PuURa₂O₆ in No. 225 by r2SCAN+U -> me* (DOS) 1.8 m₀, Nc at room temperature 6e+19 cm⁻³, energy separation to the next conduction band of the same spin 0.00 eV, ΔE from CBM to opposite-spin CBM 0.68 eV, m*_DOS,h 30 m₀, effective valence band density of states (300 K) 4.1e+21 cm⁻³
Cu2MnPaO6 in P1 by r2SCAN+U -> me* (DOS) 12 m₀, Nc at room temperature 1e+21 cm⁻³, energy separation to the next conduction band of the same spin 0.22 eV, mh* 3.3 m₀, m*_DOS,h 4.4 m₀, effective valence band density of states (300 K) 2.3e+20 cm⁻³
ReCs₄O₅ in No. 79 by r2SCAN+rVV10 -> me* (DOS) 7.9 m₀, Nc at room temperature 5.5e+20 cm⁻³, energy separation to the next conduction band of the same spin 0.00 eV, ΔE from CBM to opposite-spin CBM 0.15 eV, mh* 7.2 m₀, m*_DOS,h 4.4 m₀
HfSm₂S₅ in No. 62 by DFT-r2SCAN -> me* (DOS) 0.64 m₀, Nc at room temperature 1.3e+19 cm⁻³, energy offset of the second conduction band from the first 0.49 eV, mh* 0.68 m₀, m*_DOS,h 0.65 m₀, effective valence band density of states (300 K) 1.3e+19 cm⁻³
IrGaYO₆ in No. 163 by DFT-r2SCAN -> me* (DOS) 3.4 m₀, Nc at room temperature 1.6e+20 cm⁻³, energy separation to the next conduction band of the same spin 0.00 eV, mh* 2.6 m₀, m*_DOS,h 4.2 m₀, effective valence band density of states (300 K) 2.1e+20 cm⁻³
SnMg₂K₃Cl₉ in No. 164 by r2SCAN+rVV10 -> me* (DOS) 0.45 m₀, Nc at room temperature 7.5e+18 cm⁻³, energy offset of the second conduction band from the first 0.25 eV, mh* 2.6 m₀, m*_DOS,h 6.3 m₀, effective valence band density of states (300 K) 3.9e+20 cm⁻³
LaPuCd2As2O2 in P4mm by DFT-r2SCAN -> me* (DOS) 28 m₀, Nc at room temperature 3.7e+21 cm⁻³, energy separation to the next conduction band of the same spin 0.00 eV, mh* 0.97 m₀, m*_DOS,h 1.4 m₀, effective valence band density of states (300 K) 4e+19 cm⁻³
C₆H₈N₄S in No. 15 by r2SCAN+rVV10 -> me* (DOS) 6.0 m₀, Nc at room temperature 3.7e+20 cm⁻³, energy offset of the second conduction band from the first 0.00 eV, mh* 9.6 m₀, m*_DOS,h 9.1 m₀, effective valence band density of states (300 K) 6.8e+20 cm⁻³
sodium calcium phosphate in No. 63 by DFT-r2SCAN -> me* (DOS) 0.50 m₀, Nc at room temperature 9e+18 cm⁻³, energy offset of the second conduction band from the first 1.16 eV, mh* 4.7 m₀, m*_DOS,h 6.9 m₀, effective valence band density of states (300 K) 4.5e+20 cm⁻³
Ta₂Zr₂Pb₄O₁₃ in No. 1 by DFT-r2SCAN -> me* (DOS) 0.40 m₀, Nc at room temperature 6.4e+18 cm⁻³, energy offset of the second conduction band from the first 2.20 eV, mh* 3.4 m₀, m*_DOS,h 6.6 m₀, effective valence band density of states (300 K) 4.3e+20 cm⁻³
AmGa₄La₃O₁₂ in No. 6 by DFT-r2SCAN -> me* (DOS) 5.4 m₀, Nc at room temperature 3.2e+20 cm⁻³, energy separation to the next conduction band of the same spin 2.90 eV, ΔE from CBM to opposite-spin CBM 2.12 eV, mh* 47 m₀, m*_DOS,h 10 m₀
ScK₂IO₆ in No. 166 by DFT-r2SCAN -> me* (DOS) 2.4 m₀, Nc at room temperature 9.5e+19 cm⁻³, energy offset of the second conduction band from the first 1.14 eV, mh* 4.3 m₀, m*_DOS,h 4.2 m₀, effective valence band density of states (300 K) 2.1e+20 cm⁻³
OsTl₂Br₄Cl₂ in No. 12 by r2SCAN+rVV10 -> me* (DOS) 7.5 m₀, Nc at room temperature 5.2e+20 cm⁻³, energy separation to the next conduction band of the same spin 0.00 eV, mh* 3.8 m₀, m*_DOS,h 6.0 m₀, effective valence band density of states (300 K) 3.7e+20 cm⁻³
PdSrBaO₃ in No. 44 by DFT-r2SCAN -> me* (DOS) 1.7 m₀, Nc at room temperature 5.7e+19 cm⁻³, energy offset of the second conduction band from the first 2.49 eV, mh* 2.2 m₀, m*_DOS,h 4.5 m₀, effective valence band density of states (300 K) 2.4e+20 cm⁻³
C₈H₄Cl₁₂CuN₆ in No. 2 by r2SCAN+rVV10 -> me* (DOS) 10 m₀, Nc at room temperature 8.4e+20 cm⁻³, energy separation to the next conduction band of the same spin 0.73 eV, ΔE from CBM to opposite-spin CBM 0.67 eV, m*_DOS,h 13 m₀, effective valence band density of states (300 K) 1.1e+21 cm⁻³
RbNCl in No. 14 by r2SCAN+rVV10 -> me* (DOS) 10 m₀, Nc at room temperature 8.5e+20 cm⁻³, energy offset of the second conduction band from the first 0.00 eV, mh* 3.4 m₀, m*_DOS,h 7.9 m₀, effective valence band density of states (300 K) 5.5e+20 cm⁻³